Calculated properties

## amorphous InGaZnO_x (In/Ga/Zn molar ratio 2/1/2), O atom (bonded to 4 In; 2.57 Å from the defect) at interstitial H (charge -1; as H on metal; nearest metals Ga at 1.7 Å, In at 1.9 Å, In at 3.0 Å, Ga at 3.0 Å and In at 3.2 Å)
HSE06 on r2SCAN geometries results
remark: such values missed their lab check; a learned potential made the glass; usually not the lowest form at this charge
NQCC C_Q for ¹⁷O: -2.00 MHz

## W-doped InGaZnO₄ (R3m, 11.1% of Ga sites substituted, 1.4×10²¹ cm⁻³), layered Ga/Zn ordering, periodically repeated neutral impurities of C_s symmetry, r2SCAN lattice of the pure host crystal, spin-orbit coupling not included
HSE06 on r2SCAN geometries results
remark: not checked against measurements; another form is close in energy, and other methods may prefer it
root-mean-square matrix element for electron scattering by dopants, multiplied by the cell volume, at wavevector transfer 0.73 Å⁻¹ and 1.51 eV from the band edge: 51 eV Å³

## silyl-transfer reaction IrCl(CO)₃ + SiH₄ → Ir(SiH₃)(CO)₃ + HCl in the gas phase
ωB97X-D3(BJ) results
r(Ir–Cl) of the reacting bond in the first reactant: 2.33 Å
Mayer bond order (MBO) of the reactive Ir–Cl bond in the first reactant: 0.75
Hirshfeld stockholder charge of the first reactant's iridium atom: 0.00 e
H–Si bond length (reacting bond, second reactant): 1.48 Å
Mayer bond order in reactant 2 of the H–Si bond involved in the reaction: 0.96

## reaction Ti(N(CH3)2)2(C2H5)Cl* → Ti(N(CH3)2)2(C2H4)Cl* + H* on Al-terminated γ-TiAl(110)
harmonic transition-state theory on rev-vdW-DF2 results
remark: this method missed its lab check on barriers; further bonds break past the saddle
log10 of the forward rate constant in s⁻¹ at 200 °C: 7.5
log10 of the forward rate constant in s⁻¹ at 300 °C: 8.4
log10 of the forward rate constant in s⁻¹ at 400 °C: 9.0
log10 of the reverse rate coefficient in s⁻¹ per surface site at 300 °C, for unit coverages of the reacting species: 8.6